Simulation summary

With RPBE//rev-vdW-DF2, we obtain for H2O adsorbed on the (10-15) surface of Ru precovered with 2.4 Me-amd per nm² (1.69 nm² cell, Me-amd: N,N'-dimethylacetamidinate) (remark: the same calculation in rev-vdW-DF2 missed its lab check on clean surfaces; the clean surface's cell may differ in width) a change in adsorption energy from the clean surface (positive if weaker) of 0.48 eV.